When Sn2Si3Ge5 (I-4m2) (+3% biaxial strain in the (100) plane) is calculated with WC, the strain energy per atom is 17.34 meV/atom and the average in-plane stress (σxx + σyy)/2 (tensile > 0) is 3.465 GPa.
We ran GFN1-xTB (tight binding) on NiSi2 (Fm-3m) (-1.6% biaxial strain in the (110) plane) and found that its strain energy per atom is 1.925 meV/atom and its average in-plane stress (σxx + σyy)/2 (tensile > 0) is -1.054 GPa.
When orthorhombic InGaAsSb (Pmm2, no. 25) (-2.4% biaxial strain in the (001) plane) is calculated with DFT (PBE), the strain energy per atom is 8.324 meV/atom and the average in-plane stress (σxx + σyy)/2 (tensile > 0) is -1.877 GPa.
We ran PET-OMAD-S (machine-learned potential) on monoclinic PdPtGe (Pm, no. 6) (+1.6% biaxial strain in the (010) plane, other dimensions held) and found that its strain energy per atom is 8.848 meV/atom and its average in-plane stress (σxx + σyy)/2 (tensile > 0) is 5.793 GPa.